We ran rMS-RPBEl on Mo$_{3}$NbTa$_{4}$ [Pmmm] and found that its DOS within ~0.4 eV of E$_{F}$ is 0.933 states/eV per atom. We ran vdW-DF-cx on the (010) face of Pt$_{2}$Ti [Immm] (11.3 Å film) and found that its DOS within ~0.2 eV of E$_{F}$ is 0.886 states/eV per atom.